Calculated properties

V_Si near the interface of coherently strained Si on Si0.75Ge0.25(001), 7.6 Å into Si0.75Ge0.25 from interface no. 1, site having 1 Ge and 3 Si atoms as bonding partners by hybrid DFT (HSE06) (remark: one site in one model; a broken-symmetry spin state; this method missed its lab check) → vertical trap level above EV of Si0.75Ge0.25, charge state +1 → 0 0.15 eV, structural relaxation energy after vertical charging, q = +1 to q = 0 0.13 eV, vertical trap level above EV of Si0.75Ge0.25, charge state 0 → +1 -0.06 eV, structural relaxation energy after vertical charging, q = 0 to q = +1 0.08 eV, ΔQ = (Σ mi ΔR_i²)^½ between charge states +1 and 0 2.0 amu^½ Å
V_Ge near the SiO2/Si0.75Ge0.25(001) interface with Si0.75Ge0.25 coherently strained to Si, 2.1 Å into Si0.75Ge0.25 from interface no. 1, site having 1 Ge and 3 Si atoms as bonding partners by hybrid DFT (HSE06) (remark: one site in one model; one charge is only metastable; the defect moves or rebonds away from this site; includes a wider rearrangement of the stack; its rebonding leaves an atom further out short of a bond; this method missed its lab check; includes rebonding) → vertical trap level above EV of Si0.75Ge0.25, charge state +1 → 0 0.27 eV, structural relaxation energy after vertical charging, q = +1 to q = 0 0.47 eV, ΔQ = (Σ mi ΔR_i²)^½ between charge states +1 and 0 3.3 amu^½ Å